Computed values

Within transition-state theory on RPBE//r²SCAN+rVV10, the etch step (*O)Si(CH3)3 + HF(g) + NH3(g) → (*O)SiF(CH3)2 + CH4(g) + NH3(g) (HF replacing CH3, with NH3 as the proton's relay) on α-cristobalite SiO2(101) with 2.4 OSiMe3 and 2.4 OH per nm² (1.63 nm² cell) (remark: r2SCAN+rVV10 missed its lab check on barriers; a higher saddle may lie on the way) is found to have a base-10 logarithm of the forward rate constant in s⁻¹ at 25 °C, with the adsorbed state as the initial state of -24.5, a base-10 logarithm of the forward rate constant in s⁻¹ at 250 °C, with the adsorbed state as the initial state of -8.5 and a base-10 logarithm of the forward rate constant in s⁻¹ at 600 °C, with the adsorbed state as the initial state of 0.0.
Within transition-state theory on HSE06-D3(BJ)//r²SCAN+rVV10, the reaction Cl* + H* → HCl(g) (recombinative desorption) at two bonded surface atoms (Si-Cl and Si-H) on H-covered Si(110) surface, apart from the reacting sites (lateral cell area of 1.25 nm²) (remark: r2SCAN+rVV10 missed its lab check on barriers; the products lie above the transition state) is found to have a decadic logarithm of the kinetic constant for passing over the barrier, k in s⁻¹, at 400 °C of -6.6, a decadic logarithm of the kinetic constant for passing over the barrier, k in s⁻¹, at 600 °C of -1.9, a decadic logarithm of the kinetic constant for passing over the barrier, k in s⁻¹, at 800 °C of 1.1 and a decadic logarithm of the kinetic constant for passing over the barrier, k in s⁻¹, at 1000 °C of 3.1.
The reaction Cl* + H* → HCl(g) (recombinative desorption) at the two atoms of one dimer (Ge-Cl and Ge-H) on Cl-terminated Si(001)-(2×1) except at the reaction site (lateral cell area of 2.36 nm²) was studied in transition-state theory on RPBE//r²SCAN+rVV10 (remark: r2SCAN+rVV10 missed its lab check on barriers; the products lie above the transition state), where its decadic logarithm of the kinetic constant for passing over the barrier, k in s⁻¹, at 400 °C equals 2.4, its decadic logarithm of the kinetic constant for passing over the barrier, k in s⁻¹, at 600 °C equals 4.8, its decadic logarithm of the kinetic constant for passing over the barrier, k in s⁻¹, at 800 °C equals 6.4 and its decadic logarithm of the kinetic constant for passing over the barrier, k in s⁻¹, at 1000 °C equals 7.5.